Computed values

Tl3Ce2YSe6 (C2/m)
functional: r2SCAN+rVV10 shifted to the HSE06 gap
long-wavelength limit of the optical refractive index n_∞: 2.49
high-frequency dielectric constant ε_∞: 6.22
refractive index at 589 nm: 2.63
optical birefringence (λ → ∞): 0.030
optical anisotropy Δn (589 nm): 0.025
absorption threshold for vertical transitions at α = 1 μm⁻¹: 2.42 eV

delafossite CuFeO2 (R-3m)
functional: r2SCAN+U shifted to the HSE06 gap
long-wavelength limit of the optical refractive index n_∞: 2.58
high-frequency dielectric constant ε_∞: 6.67
refractive index at 589 nm: 3.51
optical birefringence (λ → ∞): 0.110
optical anisotropy Δn (589 nm): 0.873
absorption threshold for vertical transitions at α = 1 μm⁻¹: 1.89 eV

TlCuSc2S4 (Cmcm)
functional: r2SCAN shifted to the HSE06 gap
long-wavelength limit of the optical refractive index n_∞: 2.83
high-frequency dielectric constant ε_∞: 8.02
refractive index at 589 nm: 3.14
optical birefringence (λ → ∞): 0.090
optical anisotropy Δn (589 nm): 0.230
absorption threshold for vertical transitions at α = 1 μm⁻¹: 1.83 eV

Sr3LaMn2Ti2O12 (R-3m)
functional: r2SCAN+U shifted to the HSE06 gap
long-wavelength limit of the optical refractive index n_∞: 2.50
high-frequency dielectric constant ε_∞: 6.27
refractive index at 589 nm: 2.88
optical birefringence (λ → ∞): 0.492
optical anisotropy Δn (589 nm): 1.805
absorption threshold for vertical transitions at α = 1 μm⁻¹: 1.97 eV

tetragonal barium gadolinium zinc oxide Ba5Gd8Zn4O21 (I4/m)
functional: r2SCAN shifted to the HSE06 gap
long-wavelength limit of the optical refractive index n_∞: 2.01
high-frequency dielectric constant ε_∞: 4.05
refractive index at 589 nm: 2.05
optical birefringence (λ → ∞): 0.014
optical anisotropy Δn (589 nm): 0.015
Abbe number: 39

Cs4UCl7 (C2/m)
functional: r2SCAN+U shifted to the HSE06 gap
long-wavelength limit of the optical refractive index n_∞: 1.63
high-frequency dielectric constant ε_∞: 2.66
refractive index at 589 nm: 1.67
optical birefringence (λ → ∞): 0.008
optical anisotropy Δn (589 nm): 0.025
Abbe number: 13

orthorhombic lithium barium neodymium sulfide LiBaNdS3 (Pnma)
functional: r2SCAN+rVV10 shifted to the HSE06 gap
long-wavelength limit of the optical refractive index n_∞: 2.27
high-frequency dielectric constant ε_∞: 5.15
refractive index at 589 nm: 2.39
optical birefringence (λ → ∞): 0.073
optical anisotropy Δn (589 nm): 0.093
absorption threshold for vertical transitions at α = 1 μm⁻¹: 3.15 eV

trigonal strontium uranium vanadium oxide SrUVO6 (P312)
functional: r2SCAN+U shifted to the HSE06 gap
long-wavelength limit of the optical refractive index n_∞: 2.10
high-frequency dielectric constant ε_∞: 4.41
refractive index at 589 nm: 2.19
optical birefringence (λ → ∞): 0.266
optical anisotropy Δn (589 nm): 0.325
absorption threshold for vertical transitions at α = 1 μm⁻¹: 2.70 eV

triclinic C13H10CrO5S (P-1)
functional: r2SCAN+rVV10 shifted to the HSE06 gap
long-wavelength limit of the optical refractive index n_∞: 1.94
high-frequency dielectric constant ε_∞: 3.76
refractive index at 589 nm: 2.05
optical birefringence (λ → ∞): 0.268
optical anisotropy Δn (589 nm): 0.373
absorption threshold for vertical transitions at α = 1 μm⁻¹: 2.90 eV

monoclinic barium magnesium tungsten oxide Ba3MgW2O9 (C2)
functional: r2SCAN+U shifted to the HSE06 gap
long-wavelength limit of the optical refractive index n_∞: 2.36
high-frequency dielectric constant ε_∞: 5.59
refractive index at 589 nm: 1.98
optical birefringence (λ → ∞): 0.023
optical anisotropy Δn (589 nm): 0.722
absorption threshold for vertical transitions at α = 1 μm⁻¹: 1.57 eV

monoclinic C5H10N2O6 (P21)
functional: r2SCAN+rVV10 shifted to the HSE06 gap
long-wavelength limit of the optical refractive index n_∞: 1.58
high-frequency dielectric constant ε_∞: 2.48
refractive index at 589 nm: 1.59
optical birefringence (λ → ∞): 0.170
optical anisotropy Δn (589 nm): 0.178
Abbe number: 60

monoclinic rubidium manganese bromide RbMn2Br6 (C2/m)
functional: r2SCAN+U+rVV10 shifted to the HSE06 gap
long-wavelength limit of the optical refractive index n_∞: 2.37
high-frequency dielectric constant ε_∞: 5.62
refractive index at 589 nm: 1.94
optical birefringence (λ → ∞): 1.199
optical anisotropy Δn (589 nm): 0.595
absorption threshold for vertical transitions at α = 1 μm⁻¹: 0.74 eV